Calculated properties

SrBe2PAs (space group I4mm) was studied in r2SCAN meta-GGA, where its electron band mass equals 0.57 m_e.